| Formula | Symmetry | Theory | Result |
|---|---|---|---|
| Au2KCs3Sb2 | Pm | r2SCAN+rVV10 | conduction-band density-of-states effective mass 0.54 m0; effective density of states in the conduction band at 300 K 1e+19 per cm³; energy of the next conduction band above the lowest one 0.43 eV; hole eff. mass 1.9 m0; hole DOS mass mdh 1.9 m0; valence-band effective DOS at 300 K 6.7e+19 per cm³ |
| CsPaH2Cl8 | P-1 | r2SCAN+rVV10 | hole effective mass mh* at 5° from [010] 3.9 m0; hole effective mass at 11° from the a axis 5.7 m0; effective hole mass along a direction tilted 10° from the normal to the a–b plane 14 m0 |
| Cu2ZnF8 | P4/mcc | DFT-r2SCAN | E(VB) − E(VB−1) 0.00 eV |
| MnCaO2 | R-3m | r2SCAN+U | E_form -2.6 eV/atom |
| Ga4Co5Mo | P4/mmm | DFT-r2SCAN | avg. Bader charge (Mo) 0.45 e; avg. Bader charge (Co) -0.32 e; avg. Bader charge (Ga) 0.29 e |
| AlWMn2 | Fm-3m | DFT-r2SCAN | second-order elastic constant C11 199 GPa; second-order elastic constant C12 125 GPa; second-order elastic constant C44 133 GPa |
| Cu8Mg3La | R3m | DFT-r2SCAN | ħω_p 3.68 eV; root mean square (RMS) electron velocity on the Fermi surface 3.58 ×10⁵ m/s; ρλ 14.8 ×10⁻¹⁶ Ω m²; lowest free-carrier plasma energy 3.14 eV; maximum plasma frequency 4.58 eV; figure of merit ρλ along the optimal transport axis 9.84 ×10⁻¹⁶ Ω m² |
| InAuYCa | P4mm | DFT-r2SCAN | G 29.0 GPa; elastic modulus 74.1 GPa; Poisson's ratio 0.28; mass per unit volume 7.18 g cm⁻³; K 55.9 GPa; universal anisotropy index (5G_V/GR + KV/KR − 6) 0.55 |